Simulation summary

harmonic transition-state theory on r²SCAN+rVV10//rev-vdW-DF2 run on reaction Ru(cymene)* + O* → Ru(cyclo[C(C(CH3)2)CHCHC(CH3)CHCH])* + OH* on Ru(10-11), cymene: p-cymene (remark: the same calculation in rev-vdW-DF2 missed its lab check on barriers; the barrier may be too low, as DFT didn't follow the whole path) finished: log10 of the forward rate constant in s⁻¹ at 200 °C, per site at unit coverages = -2.2, log10 of the forward rate constant in s⁻¹ at 300 °C, per site at unit coverages = 0.5, log10 of the forward rate constant in s⁻¹ at 400 °C, per site at unit coverages = 2.5, 300 °C reverse rate constant per site at unit coverages, log10(k/s⁻¹) = -2.3
harmonic transition-state theory on optB88-vdW//rev-vdW-DF2 run on C₂H₅* + O* → CH₃CH* + OH* on Rh(211) (remark: the same calculation in rev-vdW-DF2 missed its lab check on barriers) finished: log10 of the forward rate constant in s⁻¹ at 200 °C, per site at unit coverages = 0.4, log10 of the forward rate constant in s⁻¹ at 300 °C, per site at unit coverages = 2.5, log10 of the forward rate constant in s⁻¹ at 400 °C, per site at unit coverages = 3.9, 300 °C reverse rate constant per site at unit coverages, log10(k/s⁻¹) = -0.4
harmonic transition-state theory on r²SCAN+rVV10//rev-vdW-DF2 run on Ir(CH₂CHCH₂)(CO)₃* + O* → Ir(CH₂CHCH)(CO)₃* + OH* on Ir(111) (remark: the same calculation in rev-vdW-DF2 missed its lab check on barriers; a bond is so stretched that an adsorbate may be little more than its pieces; a ligand is bound by another atom than usual) finished: log10 of the forward rate constant in s⁻¹ at 200 °C, per site at unit coverages = -1.0, log10 of the forward rate constant in s⁻¹ at 300 °C, per site at unit coverages = 1.3, log10 of the forward rate constant in s⁻¹ at 400 °C, per site at unit coverages = 3.0
harmonic transition-state theory on r²SCAN+rVV10//rev-vdW-DF2 run on MoF₆* + B* → MoF₅* + BF* on Mo(111) (remark: the same calculation in rev-vdW-DF2 missed its lab check on barriers; the path may rise further; only an estimate, as no saddle converged) finished: log10 of the forward rate constant in s⁻¹ at 200 °C, per site at unit coverages = 5.9, log10 of the forward rate constant in s⁻¹ at 300 °C, per site at unit coverages = 6.8, log10 of the forward rate constant in s⁻¹ at 400 °C, per site at unit coverages = 7.4, 300 °C reverse rate constant per site at unit coverages, log10(k/s⁻¹) = -10.7
harmonic transition-state theory on optB88-vdW//rev-vdW-DF2 run on the reaction Al(CH3O)I2* → Al(CH3O)I* + I* on Al-terminated Al3Ta(110) (remark: the same calculation in rev-vdW-DF2 missed its lab check on barriers) finished: log10 of the forward rate constant in s⁻¹ at 200 °C = 7.8, log10 of the forward rate constant in s⁻¹ at 300 °C = 8.6, log10 of the forward rate constant in s⁻¹ at 400 °C = 9.2, 300 °C reverse rate constant per site at unit coverages, log10(k/s⁻¹) = 12.3, log10 of the reactive sticking probability at 300 °C = 0.0
harmonic transition-state theory on RPBE//rev-vdW-DF2 run on scission of SiH₂CH₂CHCH₂* into SiHCH₂CHCH₂* and H* on the (011) face of PtSi terminated by Si (axes b < a < c) finished: log10 of the forward rate constant in s⁻¹ at 200 °C = 10.5, log10 of the forward rate constant in s⁻¹ at 300 °C = 10.9, log10 of the forward rate constant in s⁻¹ at 400 °C = 11.2, 300 °C reverse rate constant per site at unit coverages, log10(k/s⁻¹) = 6.5
harmonic transition-state theory on optB88-vdW//rev-vdW-DF2 run on reaction Ti(C6H6)2* → Ti(cyclo[CCHCHCHCHCH])(C6H6)* + H* on Si-terminated C49-TiSi2(021) (axes a < c < b) (remark: the same calculation in rev-vdW-DF2 missed its lab check on barriers) finished: log10 of the forward rate constant in s⁻¹ at 200 °C = 7.0, log10 of the forward rate constant in s⁻¹ at 300 °C = 7.8, log10 of the forward rate constant in s⁻¹ at 400 °C = 8.4, 300 °C reverse rate constant per site at unit coverages, log10(k/s⁻¹) = -4.1, log10 of the reactive sticking probability at 300 °C = -1.0
harmonic transition-state theory on rev-vdW-DF2 run on reaction CO* → C* + O* on Ni/Si-terminated NiSi(010) (axes b < a < c) (remark: this method missed its lab check on barriers) finished: log10 of the forward rate constant in s⁻¹ at 200 °C = 0.0, log10 of the forward rate constant in s⁻¹ at 300 °C = 2.0, log10 of the forward rate constant in s⁻¹ at 400 °C = 3.5, 300 °C reverse rate constant per site at unit coverages, log10(k/s⁻¹) = -5.2, log10 of the reactive sticking probability at 300 °C = -3.2